DFT results

At the Boltzmann equation in r2SCAN+rVV10 level, hexagonal Ca3As2P (No. 189) shows a r2SCAN BTE coherent share of κ_lat at 300 K of 3.81 %, a ratio of κ_L in the most conductive direction to that in the least conductive at 300 K (Boltzmann transport, r²SCAN) of 1.17, a lowest principal lattice thermal conductivity at 300 K from the phonon Boltzmann equation with r2SCAN force constants of 4.51 W/mK, a mean phonon Γ/ω at 300 K (r2SCAN BTE) of 1.28 % and an average lattice thermal conductivity at 300 K (r2SCAN+rVV10) of 4.77 W/mK.
According to Boltzmann equation in r2SCAN, trigonal SrSiTeO6 (No. 149) has a r2SCAN BTE coherent share of κ_lat at 300 K of 2.00 %, a ratio of κ_L in the most conductive direction to that in the least conductive at 300 K (Boltzmann transport, r²SCAN) of 2.05, a lowest principal lattice thermal conductivity at 300 K from the phonon Boltzmann equation with r2SCAN force constants of 6.30 W/mK, a mean phonon Γ/ω at 300 K (r2SCAN BTE) of 0.90 % and a r2SCAN direction-averaged lattice thermal conductivity κ_L at 300 K of 10.71 W/mK.
At the Boltzmann equation in r2SCAN level, PbTa2O6 (C2/c) shows a r2SCAN BTE coherent share of κ_lat at 300 K of 8.99 %, a ratio of κ_L in the most conductive direction to that in the least conductive at 300 K (Boltzmann transport, r²SCAN) of 1.86, a lowest principal lattice thermal conductivity at 300 K from the phonon Boltzmann equation with r2SCAN force constants of 2.81 W/mK, a mean phonon Γ/ω at 300 K (r2SCAN BTE) of 2.11 % and a r2SCAN direction-averaged lattice thermal conductivity κ_L at 300 K of 4.15 W/mK.
According to Boltzmann equation in r2SCAN, triclinic Y4Ga4O11 (No. 1) has a r2SCAN BTE coherent share of κ_lat at 300 K of 23.64 %, a ratio of κ_L in the most conductive direction to that in the least conductive at 300 K (Boltzmann transport, r²SCAN) of 1.22, a lowest principal lattice thermal conductivity at 300 K from the phonon Boltzmann equation with r2SCAN force constants of 2.86 W/mK, a mean phonon Γ/ω at 300 K (r2SCAN BTE) of 3.31 % and a r2SCAN BTE lattice thermal conductivity at 300 K, averaged over x, y and z of 3.11 W/mK.